Simulation summary

According to LDA, monoclinic (P21/c) ZrO2 with Zn on 3.12% of the cation sites and compensating vacancies on 1.56% of the O sites (stress-free, one quasi-random Zr31ZnO63 cell) has a direction-averaged clamped-strain static permittivity of 19.3, a lowest principal static dielectric constant at constant strain of 16.0, an intermediate principal value of the clamped static dielectric tensor of 20.2 and a greatest principal value of the static relative permittivity tensor at zero strain change of 21.8.